First-principles data

Task: estimate the TASK result for interstitial O near the interface of SiO2 on 4H-SiC(11-20) (0.0 Å into the amorphous SiO2 from interface 1, bonded to 3 Si at charge +2, bonded to 2 Si at charge -2) (remark: one site in one model; the defect moves or rebonds away from this site; the same calculation in HSE06 missed its lab check).
Answer: defect effective U parameter centered on charge state -1 -1.16 eV

Task: estimate the TASK result for an As vacancy near the interface of Al2O3 on As-terminated In0.5Ga0.5As(001) (6.8 Å into the In0.5Ga0.5As from interface 1, the upper As-terminated (001) face of In0.5Ga0.5As against Al2O3, at a site bonded to 2 Ga + 2 In) (remark: one site in one model; the defect moves or rebonds away from this site; includes a wider rearrangement of the stack; not converged with the cell's size; the same calculation in HSE06 missed its lab check).
Answer: defect effective U parameter centered on charge state -2 -0.34 eV